Simulation summary

Within detailed balance with unit sticking on rev-vdW-DF2, CH3NCH2 on MnP-type RhSi(011), Si-terminated, in the b < a < c axis setting (remark: this method missed its lab check on binding energies) is found to have a log₁₀ of the desorption rate coefficient in s⁻¹ at 200 °C of 1.9, a log₁₀ of the desorption rate coefficient in s⁻¹ at 300 °C of 4.4 and a log₁₀ of the desorption rate coefficient in s⁻¹ at 400 °C of 6.2.

CH2CNH adsorbed on the Si-terminated NiSi2(111) surface was studied in detailed balance with unit sticking on RPBE//rev-vdW-DF2 (remark: the same calculation in rev-vdW-DF2 missed its lab check on binding energies), where its log₁₀ of the desorption rate coefficient in s⁻¹ at 200 °C equals 7.4, its log₁₀ of the desorption rate coefficient in s⁻¹ at 300 °C equals 9.3 and its log₁₀ of the desorption rate coefficient in s⁻¹ at 400 °C equals 10.7.

Within detailed balance with unit sticking on r2SCAN+rVV10//rev-vdW-DF2, cyclic CH2CH2CH2CH2CH2 adsorbed on Si-terminated TaSi2(10-12) (remark: the same calculation in rev-vdW-DF2 missed its lab check on binding energies) is found to have a log₁₀ of the desorption rate coefficient in s⁻¹ at 200 °C of 11.4, a log₁₀ of the desorption rate coefficient in s⁻¹ at 300 °C of 12.0 and a log₁₀ of the desorption rate coefficient in s⁻¹ at 400 °C of 12.4.

Al(C2H5)2F adsorbed at the Al-terminated γ-TiAl(110) surface was studied in detailed balance with unit sticking on rev-vdW-DF2 (remark: this method missed its lab check on binding energies), where its log₁₀ of the desorption rate coefficient in s⁻¹ at 200 °C equals 2.3, its log₁₀ of the desorption rate coefficient in s⁻¹ at 300 °C equals 5.2 and its log₁₀ of the desorption rate coefficient in s⁻¹ at 400 °C equals 7.1.

Within detailed balance with unit sticking on r2SCAN+rVV10//rev-vdW-DF2, cyclo[CH2CH2CH2CH2CH2] adsorbed on δ-phase Ni2Si(100) with Ni termination (axes b < a < c) (remark: the same calculation in rev-vdW-DF2 missed its lab check on binding energies) is found to have a log₁₀ of the desorption rate coefficient in s⁻¹ at 200 °C of 7.8, a log₁₀ of the desorption rate coefficient in s⁻¹ at 300 °C of 9.2 and a log₁₀ of the desorption rate coefficient in s⁻¹ at 400 °C of 10.1.

Within detailed balance with unit sticking on RPBE//rev-vdW-DF2, WOCl on W(110) (remark: the same calculation in rev-vdW-DF2 missed its lab check on binding energies) is found to have a log₁₀ of the desorption rate coefficient in s⁻¹ at 200 °C of -37.1, a log₁₀ of the desorption rate coefficient in s⁻¹ at 300 °C of -27.4 and a log₁₀ of the desorption rate coefficient in s⁻¹ at 400 °C of -20.6.

SiCl2F2* on Co/Si-terminated CoSi(100) was studied in detailed balance with unit sticking on optB88-vdW//rev-vdW-DF2 (remark: the same calculation in rev-vdW-DF2 missed its lab check on binding energies; an adsorbed state has a lower form, perhaps behind a barrier), where its log₁₀ of the desorption rate coefficient in s⁻¹ at 200 °C equals 10.8, its log₁₀ of the desorption rate coefficient in s⁻¹ at 300 °C equals 11.7 and its log₁₀ of the desorption rate coefficient in s⁻¹ at 400 °C equals 12.3.

Within detailed balance with unit sticking on RPBE//rev-vdW-DF2, C2H4 on Ru(10-11) (remark: the same calculation in rev-vdW-DF2 missed its lab check on binding energies) is found to have a log₁₀ of the desorption rate coefficient in s⁻¹ at 200 °C of 8.6, a log₁₀ of the desorption rate coefficient in s⁻¹ at 300 °C of 10.1 and a log₁₀ of the desorption rate coefficient in s⁻¹ at 400 °C of 11.0.

Within detailed balance with unit sticking on RPBE//rev-vdW-DF2, Rh(CH2CHCHCH2)Cp adsorbed on Rh(111) (remark: the same calculation in rev-vdW-DF2 missed its lab check on binding energies; some starts fell apart, so it may be short-lived) is found to have a log₁₀ of the desorption rate coefficient in s⁻¹ at 200 °C of 11.6, a log₁₀ of the desorption rate coefficient in s⁻¹ at 300 °C of 12.6 and a log₁₀ of the desorption rate coefficient in s⁻¹ at 400 °C of 13.3.

Al(CH3CH(CH2)CH3)Cl2(ads) on IrAl(110) terminated by a mixed Al/Ir layer was studied in detailed balance with unit sticking on rev-vdW-DF2 (remark: this method missed its lab check on binding energies), where its log₁₀ of the desorption rate coefficient in s⁻¹ at 200 °C equals -4.2, its log₁₀ of the desorption rate coefficient in s⁻¹ at 300 °C equals -0.3 and its log₁₀ of the desorption rate coefficient in s⁻¹ at 400 °C equals 2.4.

AlH2Br adsorbed on the Al-terminated Al3Ti(110) surface was studied in detailed balance with unit sticking on RPBE//rev-vdW-DF2 (remark: the same calculation in rev-vdW-DF2 missed its lab check on binding energies), where its log₁₀ of the desorption rate coefficient in s⁻¹ at 200 °C equals 2.5, its log₁₀ of the desorption rate coefficient in s⁻¹ at 300 °C equals 5.0 and its log₁₀ of the desorption rate coefficient in s⁻¹ at 400 °C equals 6.8.

Within detailed balance with unit sticking on RPBE//rev-vdW-DF2, MoI3 surface species on an MoSi2(112) slab (tetragonal, Si-terminated) (remark: the same calculation in rev-vdW-DF2 missed its lab check on binding energies) is found to have a log₁₀ of the desorption rate coefficient in s⁻¹ at 200 °C of -22.7, a log₁₀ of the desorption rate coefficient in s⁻¹ at 300 °C of -15.5 and a log₁₀ of the desorption rate coefficient in s⁻¹ at 400 °C of -10.5.

Within detailed balance with unit sticking on rev-vdW-DF2, H2 adsorbed on Ni/Si-terminated NiSi(111) (remark: this method missed its lab check on binding energies) is found to have a log₁₀ of the desorption rate coefficient in s⁻¹ at 200 °C of 10.9, a log₁₀ of the desorption rate coefficient in s⁻¹ at 300 °C of 10.9 and a log₁₀ of the desorption rate coefficient in s⁻¹ at 400 °C of 10.8.

the CH3NH2–TiSi2(131) adsorption system (Strukturbericht C54 substrate, Si/Ti termination, Miller indices in the a < b < c setting) was studied in detailed balance with unit sticking on rev-vdW-DF2 (remark: this method missed its lab check on binding energies), where its log₁₀ of the desorption rate coefficient in s⁻¹ at 200 °C equals -0.2, its log₁₀ of the desorption rate coefficient in s⁻¹ at 300 °C equals 2.6 and its log₁₀ of the desorption rate coefficient in s⁻¹ at 400 °C equals 4.6.

AlH2(MeCp) adsorbed on Al/Sc-terminated Al3Sc(111) was studied in detailed balance with unit sticking on r2SCAN+rVV10//rev-vdW-DF2 (remark: the same calculation in rev-vdW-DF2 missed its lab check on binding energies; some starts fell apart, so it may be short-lived), where its log₁₀ of the desorption rate coefficient in s⁻¹ at 200 °C equals -2.2, its log₁₀ of the desorption rate coefficient in s⁻¹ at 300 °C equals 1.3 and its log₁₀ of the desorption rate coefficient in s⁻¹ at 400 °C equals 3.7.

cyclo[CH2CH2CH2CH2CH2] adsorbed on N-terminated ε-TaN(10-11) was studied in detailed balance with unit sticking on optB88-vdW//rev-vdW-DF2 (remark: the same calculation in rev-vdW-DF2 missed its lab check on binding energies), where its log₁₀ of the desorption rate coefficient in s⁻¹ at 200 °C equals 7.8, its log₁₀ of the desorption rate coefficient in s⁻¹ at 300 °C equals 9.2 and its log₁₀ of the desorption rate coefficient in s⁻¹ at 400 °C equals 10.2.

AlF2I* on Al/Ni-terminated NiAl(110) was studied in detailed balance with unit sticking on optB88-vdW//rev-vdW-DF2 (remark: the same calculation in rev-vdW-DF2 missed its lab check on binding energies; a bond is so stretched that an adsorbate may be little more than its pieces), where its log₁₀ of the desorption rate coefficient in s⁻¹ at 200 °C equals -3.8, its log₁₀ of the desorption rate coefficient in s⁻¹ at 300 °C equals -0.2 and its log₁₀ of the desorption rate coefficient in s⁻¹ at 400 °C equals 2.3.

Within detailed balance with unit sticking on RPBE//rev-vdW-DF2, MoO2F on Mo(321) (remark: the same calculation in rev-vdW-DF2 missed its lab check on binding energies) is found to have a log₁₀ of the desorption rate coefficient in s⁻¹ at 200 °C of -30.4, a log₁₀ of the desorption rate coefficient in s⁻¹ at 300 °C of -21.9 and a log₁₀ of the desorption rate coefficient in s⁻¹ at 400 °C of -15.9.

Within detailed balance with unit sticking on rev-vdW-DF2, CH3C(CH2)CH3 adsorbed on the Si-terminated Mo5Si3(110) surface (remark: this method missed its lab check on binding energies) is found to have a log₁₀ of the desorption rate coefficient in s⁻¹ at 200 °C of 4.0, a log₁₀ of the desorption rate coefficient in s⁻¹ at 300 °C of 6.3 and a log₁₀ of the desorption rate coefficient in s⁻¹ at 400 °C of 8.0.

SiF4* on Co/Si-terminated CoSi2(110) was studied in detailed balance with unit sticking on rev-vdW-DF2 (remark: this method missed its lab check on binding energies), where its log₁₀ of the desorption rate coefficient in s⁻¹ at 200 °C equals 13.0, its log₁₀ of the desorption rate coefficient in s⁻¹ at 300 °C equals 13.2 and its log₁₀ of the desorption rate coefficient in s⁻¹ at 400 °C equals 13.3.

Within detailed balance with unit sticking on r2SCAN+rVV10//rev-vdW-DF2, RuH2(PF3)4 adsorbed on the Al-terminated RuAl(100) surface (remark: the same calculation in rev-vdW-DF2 missed its lab check on binding energies; some starts fell apart, so it may be short-lived) is found to have a log₁₀ of the desorption rate coefficient in s⁻¹ at 200 °C of 10.8, a log₁₀ of the desorption rate coefficient in s⁻¹ at 300 °C of 12.0 and a log₁₀ of the desorption rate coefficient in s⁻¹ at 400 °C of 12.8.

Within detailed balance with unit sticking on RPBE//rev-vdW-DF2, Al(CH3)2Cl adsorbed on Al-terminated θ-CuAl2(001) (remark: the same calculation in rev-vdW-DF2 missed its lab check on binding energies) is found to have a log₁₀ of the desorption rate coefficient in s⁻¹ at 200 °C of 11.8, a log₁₀ of the desorption rate coefficient in s⁻¹ at 300 °C of 12.7 and a log₁₀ of the desorption rate coefficient in s⁻¹ at 400 °C of 13.2.

Within detailed balance with unit sticking on optB88-vdW//rev-vdW-DF2, SiH3N(C(CH3)(NCH3))(CH3) adsorbed on Ru/Si-terminated CsCl-type RuSi(110) (remark: the same calculation in rev-vdW-DF2 missed its lab check on binding energies; some starts fell apart, so it may be short-lived) is found to have a log₁₀ of the desorption rate coefficient in s⁻¹ at 200 °C of -3.4, a log₁₀ of the desorption rate coefficient in s⁻¹ at 300 °C of 0.6 and a log₁₀ of the desorption rate coefficient in s⁻¹ at 400 °C of 3.4.

Within detailed balance with unit sticking on r2SCAN+rVV10//rev-vdW-DF2, SiI3CH3 adsorbed on the Si-terminated TiSi(210) surface (b < c < a) (remark: the same calculation in rev-vdW-DF2 missed its lab check on binding energies; an adsorbate has partly split; some starts fell apart, so it may be short-lived) is found to have a log₁₀ of the desorption rate coefficient in s⁻¹ at 200 °C of -2.1, a log₁₀ of the desorption rate coefficient in s⁻¹ at 300 °C of 1.2 and a log₁₀ of the desorption rate coefficient in s⁻¹ at 400 °C of 3.5.